crystal, symmetry, system, functional, remark, result
In3Te(001) slab, No. 62, 6.5 Å film, DFT (PBEsol), -, theoretical band gap 0.00 eV
Cs2KIrH6, Fm-3m, "neutral K-on-Cs antisite, 40-atom cell", mTASK, -, theoretical largest spacing between adjacent energy levels near the Fermi level 5.079 eV; theoretical E_gap (HOMO-LUMO) 5.079 eV
SrCaPd4Sn2, No. 187, "Ba_Ca, 1 in 4", WC, -, DOS within ~0.4 eV of EF 0.509 states/eV per atom
Ga2Al4As3Sb3, No. 6, "V_As^0 (site 2 of 3), 24-atom cell", DFT-LDA, doubtful, net magnetic moment of the simulation cell (spin only) 0.001 μ_B; maximum local spin moment 0.000 μ_B
SrLaAg2Ge2(11-20) slab, No. 164, 4.5 Å film, r2SCAN meta-GGA, doubtful, DOS within ~0.2 eV of EF 0.767 states/eV per atom
Rh4Co5, No. 139, -, HSE06 hybrid DFT, doubtful: it includes the strain energy of another functional's geometry, formation energy per atom -0.16 eV atom⁻¹
BaBiO3, No. 146, "Sb_Bi (site 2 of 2), 1 in 8", HSE06 hybrid DFT, -, theoretical largest spacing between adjacent energy levels near the Fermi level 2.816 eV; theoretical E_gap (HOMO-LUMO) 2.816 eV
Pt8Sb, No. 139, -, DFT (PBEsol), -, DOS within ~0.4 eV of EF 0.957 states/eV per atom